Calculated properties

DFT-PBEsol gives a (101̄0)-oriented surface of Hg₂NbF₆ (space group No. 162) (13.0 Å thick film) an E_surf of 0.16 J m-2.
DFT-HSE06 predicts that a neutral O interstitial in Sc4CdZnO8 (space group F-43m) (28-atom cell) has a maximum atomic displacement in the host lattice of 0.751 Å.
rev-vdW-DF2 predicts that a (110) surface slab of CaY₂Ru (≈10-Å-thick layer, indices in the ordered crystal's lattice basis) has a DOS within ~0.2 eV of EF of 0.969 states/eV per atom.
DFT-r2SCAN gives ordered InP₀.₁₂₅As₀.₃₇₅Sb₀.₅ (space group No. 6) an a of 6.288 Å, a cell length b of 4.459 Å and a c lattice constant of 17.89 Å.
DFT (LDA) gives I incorporated on the Se sublattice (I_Se) (site 3 of 4) in W₃VSe₈ (space group No. 187) (1 out of 24) (remark: doubtful: it includes the strain energy of another functional's geometry) a substitution energy of 0.92 eV.
DFT-r2SCAN predicts that Fr₄CuBr₃ (space group No. 65) has a heat of formation of -1.37 eV per atom.
rVV10 predicts that neutral antisite S on the Se sublattice (SSe) (site 2 of 5) in ordered In₀.₃₇₅Ga₀.₆₂₅Se₀.₆₂₅S₀.₃₇₅ (space group No. 156) (vs. pure elements, 64 atoms/cell) has an E_form of -0.30 eV.
r2SCAN+D3(BJ) gives Hf₃V₂S₁₀ (space group No. 12) an a of 21.74 Å, a cell length b of 3.497 Å, a c lattice constant of 8.308 Å, a density ρ of 5.168 g/cm³, a mean distance to the closest neighbouring atom of 2.434 Å and a conventional unit-cell parameter β of 102.9 °.
PBEsol+SOC predicts that a neutral Ti-site vacancy (VTi) in Ca₂TiO₄ (space group No. 70) (28-atom host supercell) has a highest atom-resolved orbital moment mL in absolute value of 0.003 μB.
DFT-HSE06 predicts that Rb₂UO₄ (space group No. 139) has a computed Eg of 3.88 eV.
DFT-r2SCAN gives Ag₅Te₂Se (space group No. 15) a heat of formation of -0.03 eV per atom.
DFT-r2SCAN predicts that Ni substituting for Co in C15 HfCo2 (space group Fd-3m) (1 in 16) has a substitution energy of 0.00 eV.
DFT-HSE06 gives a neutral interstitial H atom (Hᵢ) in ScInGaN₃ (space group No. 12) (24-atom host supercell) a computed largest gap near EF of 2.638 eV and a computed HOMO-LUMO energy gap ΔEHL of 0.000 eV.
DFT-r2SCAN gives Ir incorporated on the Cu sublattice (IrCu) in stannite Cu₂HgSiTe₄ (space group No. 121) (1 out of 8) (remark: doubtful: the moment doesn't fit the electron count, so bands are partly filled on this k-mesh) a cell spin magnetic moment of 0.898 μB and a highest spin magnetic moment among all atomic sites of 0.385 μB.
DFT-PBEsol gives SrHOBr (space group No. 186) a softest optical mode frequency at q = 0 (negative if unstable) of 34.31 cm^-1.
DFT-PBEsol predicts that Cu₃Au₅In (space group No. 8) has an average volume per atom of 15.6 A^3/atom.
vdW-DF2 gives a (112̄0)-oriented surface of Be₂Zn₃Se₅ (space group No. 160) (3.8 Å thick film) an electron affinity χ of 3.69 eV.
DFT-r2SCAN gives a (101̄0)-oriented surface of YNi₂CuGa₄ (space group No. 166) (5.8 Å thick film) (remark: doubtful: the cells may differ in a second way, such as a distortion that only some of them made, so their differences needn't come from the stated change) an electron work function of 4.13 eV.
DFT-PBEsol predicts that Eu4Zn7CuGa8 (space group I-42m) (remark: not the ground state; doubtful: the k-mesh, or the interpolation on it, may be too coarse) has an a of 5.902 Å and a c lattice constant of 21.14 Å.
r2SCAN+rVV10 predicts that a sheet of GeSb2Se4 (space group R3m) (1 layer) (remark: doubtful) has an electron affinity χ of 5.48 eV.
DFT-r2SCAN predicts that Sc incorporated on the Y sublattice (ScY) in Y₂Pt₃CuGa₄ (space group No. 21) (1 out of 6) has a substitution energy of 0.78 eV.
DD-r2SCANH gives Cu substituting for In (site 1 of 2) in monoclinic InVO4 (space group C2/m) (1 in 4) (remark: doubtful) a computed largest gap near EF of 2.945 eV.
DFT-HSE06 predicts that the (010) surface of Tl2ZrSe3 (space group P21/m) (8.0 Å film) has a computed Eg of 2.56 eV.
PBEsol+D3 gives Pb substituting for Ga (next to 4 As) in GaAlAsSb (space group R3m) (1 in 8) a computed HOMO-LUMO energy gap ΔEHL of 0.000 eV.